First-principles data

F on O's site in amorphous Ga-Zn oxide (Ga:Zn = 2:1), at an O site originally bonded to Ga at 1.89 Å, Ga at 1.93 Å, Ga at 1.96 Å, Fermi level at the conduction band minimum, against ½F2 and ½O2
functional: DD-PBE0
remark: a learned potential made the glass; not checked against measurements; one site in one model
E_form, charge state +1: 0.04 eV

amorphous mixed oxide of indium, gallium and zinc in the atomic proportions 2:1:2, O atom (bonded to 1 In and 2 Zn; 3.56 Å from the defect) at an O vacancy (charge 0; the missing O was bonded to 2 In and 2 Zn; nearest metals In at 2.0 Å, In at 2.2 Å, Zn at 2.6 Å, Zn at 3.1 Å and In at 3.7 Å)
functional: DFT-r2SCAN
remark: such values missed their lab check; a learned potential made the glass; it may ionize in a larger cell
oxygen-17 quadrupolar coupling C_Q: 4.19 MHz
asymmetry parameter η of the electric field gradient tensor: 0.80

the reaction SiBr2I* → SiBr2* + I* on Si-terminated NbSi2(10-12)
functional: harmonic transition-state theory on r²SCAN+rVV10//rev-vdW-DF2
remark: the same calculation in rev-vdW-DF2 missed its lab check on barriers
decadic logarithm of the forward rate coefficient in s⁻¹ at 200 °C: 11.8
decadic logarithm of the forward rate coefficient in s⁻¹ at 300 °C: 11.9
decadic logarithm of the forward rate coefficient in s⁻¹ at 400 °C: 12.0
log10 of the backward rate constant in site⁻¹ s⁻¹ at 300 °C and unit coverages: 7.1

(101) face of α-cristobalite (SiO2) bearing 4.9 single silanols (≡Si–OH) per square nanometre, reaction O-SiHMe2* + H → O-SiHMe(CH2)* + H2 (hydrogen abstraction by a radical; following O-H* + SiH2Me2 → O-SiHMe2* + H2; the grafted Si is bonded to one O of the surface), 1.63 nm² surface cell
functional: HSE06-D3(BJ)//r²SCAN+rVV10
vacuum-referenced LUMO level of the slab after the step and desorption of any gaseous product: -2.97 eV

clean GaAs(110) slab, surface As atom (bonded to 3 Ga, and to Hf of the adsorbate; 0.3 Å below the adsorbate-free surface's top heavy atom) beside the adsorbed product of the step HfCl4 → HfCl3* + Cl*, θ = 0.74 nm⁻²
functional: r²SCAN+rVV10
remark: the product may have lower forms
smallest bond length d(As–Ga): 2.45 angstrom
maximum As–Ga bond length: 2.56 angstrom
d(As–Hf_ads): 2.59 angstrom

4H-SiC (P63mc) with a substitutional Ge concentration of 3.0×10²¹/cm³ (6.25% of Si lattice sites), periodically repeated neutral dopants, h site coordinated by 4 C, r2SCAN lattice constants of the pristine host, site symmetry 3m, no SOC
functional: HSE06 on r²SCAN geometries
remark: not checked against measurements; another form is close in energy, and other methods may prefer it
host-core-aligned shift of the valence band maximum (VBM) with doping: 0.030 eV
retained spectral weight at the valence band maximum (VBM): 97 %
Ge contribution to the valence band maximum: 3.4 %
conduction-band shift ΔE_c relative to the undoped crystal, aligned at the host cores: 0.064 eV
spectral weight retained by the conduction band edge: 98 %
germanium character of the conduction band edge: 2.6 %

Co–ring bond cleavage in adsorbed Co(cyclo[CCHCHCHCH]) on Co(0001), giving Co* and cyclo[CCHCHCHCH]*
functional: optB88-vdW//rev-vdW-DF2
remark: the same calculation in rev-vdW-DF2 missed its lab check; the saddle has no imaginary mode on a rigid slab
forward barrier E_a,fwd, referenced to the adsorbed reactant: 0.75 eV

Ta(HBr)(NH2)Br4* decomposition to Ta(NH2)Br4* and HBr* over the N-terminated (10-11) facet of epsilon-TaN
functional: harmonic transition-state theory on optB88-vdW//rev-vdW-DF2
remark: the same calculation in rev-vdW-DF2 missed its lab check on barriers; only an estimate, as no saddle converged; a reactant or product has no intact minimum; further bonds break past the saddle
decadic logarithm of the forward rate coefficient in s⁻¹ at 200 °C: 12.4
decadic logarithm of the forward rate coefficient in s⁻¹ at 300 °C: 12.4
decadic logarithm of the forward rate coefficient in s⁻¹ at 400 °C: 12.4

Au (Fm-3m, No. 225), Cd substituting for Au at the (111) coherent twin boundary
functional: r²SCAN (VASP)
Bader charge of Cd at the site nearest the fault plane: 0.7 e
minimum Cd–Au separation for the site nearest the fault plane: 2.923 angstrom
Cd off-site displacement (site nearest the fault plane): 0.00 angstrom
QTAIM charge of Cd at a site remote from the fault: 0.7 e
smallest cadmium–gold separation well away from the fault: 2.921 angstrom
Cd off-site displacement (far from the fault plane): 0.00 angstrom

CaAg2 (Imma), r2SCAN structure, axes a < b < c
functional: DFT-PBEsol
resistivity–mean free path product for transport along a, constant-λ approximation: 12.1 ×10⁻¹⁶ Ω m²
b-axis ρ₀λ figure of merit in the constant-mean-free-path approximation: 19.1 ×10⁻¹⁶ Ω m²
ρ₀λ product along c (constant mean free path approximation): 15.8 ×10⁻¹⁶ Ω m²
resistivity-mean free path product ρλ in the constant-λ approximation (from the orientationally averaged conductivity): 15.1 ×10⁻¹⁶ Ω m²

monoclinic O2Zr, arsenic atom occupying a zirconium lattice site (As_Zr), defects of charge -1 at 1×10²⁰ cm⁻³, no scattering by free electrons or holes, mean over crystal directions
functional: HSE06 (partly with r²SCAN force constants) + T-matrix and Boltzmann transport
remark: the same calculation in r2SCAN missed its lab check on dopants that give free carriers; the host's anharmonic force constants fit less well than usual
phonon thermal conductivity at 300 K with the defect's mass mismatch but unchanged force constants: 11.1 W/(m·K)

C (Fd-3m), B on C's site next to Si on C's site, in its lowest form at each charge
functional: DD-r²SCAN
remark: the pair may not be bound
relaxation volume for q = -1, E_F at the VBM: 10.7 Å³
relaxation volume ΔV_rel of the -1 charge state, Fermi energy at the conduction band edge: 9.8 Å³
strain derivative of the defect formation energy, dE_f/dε, for biaxial tension in the (001) plane, q = -1, E_F at the VBM: -560 meV/%
strain derivative of the defect formation energy for uniaxial stress along [110] (tensile strain positive), charge state -1, E_F at the VBM, minimum over defect orientations: -279 meV/%
max ∂E_form/∂ε for [110] uniaxial stress, tension positive, maximum taken over orientations, charge state q = -1, ε_F = VBM: -275 meV/%

GaInO4Zn (P2/m, No. 10), vacancy-silicon pair (V_Zn–Si_Ga), Ga and Zn ordered in rows, charge -1, C1 symmetry, local vibrational mode: the 2nd highest of 4, mainly a stretch of O-Si
functional: DFT-r2SCAN
remark: its lab check passed, but had no case like this
harmonic vibrational wavenumber: 870 1/cm
wavenumber ν̃ in the harmonic approximation (Si-30 replacing Si-28 on the defect's Si site): 860 1/cm
harmonic LVM frequency with one ¹⁶O located 1.65 Å from the defect Si replaced by ¹⁸O: 846 1/cm

amorphous In-Zn-O with In:Zn = 2:1, Zn atom (neighbours O at 1.92, 1.96 and 1.97 Å; H at 1.72 Å; nearest metal In at 3.05 Å; 1.72 Å from the defect) at interstitial H (charge -1; as H on metal; nearest metals Zn at 1.7 Å, In at 1.8 Å, Zn at 3.0 Å, In at 3.2 Å and In at 3.3 Å)
functional: LAK on r²SCAN geometries
remark: such values missed their lab check; a learned potential made the glass; usually not the lowest form at this charge
C_Q (e²qQ/h) of ⁶⁷Zn: -19.8 MHz
asymmetry parameter η of the electric field gradient tensor: 0.66

polar orthorhombic (Pca21) ZrO2 with In on 3.12% of the cation sites and Nb on 3.12% of the cation sites, stress-free, one quasi-random Zr30InNbO64 cell, uniform polarization reversal through the tetragonal structure
functional: r²SCAN+rVV10
remark: this method missed its lab check; real films switch at far lower fields
intrinsic E_c from the steepest slope of the path (forward): 10.2 MV/cm
homogeneous-switching coercive field from the path's steepest slope, backward: 10.5 MV/cm

HBr-induced splitting of Al(OH)2(H2O)-SbH2 (AlSb model cluster) at its Al–Sb bond under aqueous conditions, 3 more waters included explicitly, 1 mol dm⁻³ etchant with its components already associated, metal first takes up the new ligand
functional: LC-ωPBE-D3(BJ)/SMD//B3LYP-D4
remark: this method missed its lab check; includes the metal's uptake of water; the metal may hold too few waters
reactant-complex free energy at 25 °C, referenced to the free reactants: -15.2 kJ/mol
relative Gibbs energy of TS1 (Al-Br formation, 25 °C, separated reactants taken as zero): -6.5 kJ/mol
ΔG of the first intermediate (bond unbroken, new non-aqua ligand on the metal) vs. separated reactants at 25 °C: -16.0 kJ/mol
ΔG_TS2 relative to the free reactants (Al-Sb breaking, T = 25 °C): 27.1 kJ/mol
Gibbs energy of the second intermediate relative to the separated reactants (with the bond broken and a new group other than water on the metal, 25 °C): -0.7 kJ/mol
ΔG‡ for H transfer via TS3 measured from the separated reactants at 25 °C: -0.9 kJ/mol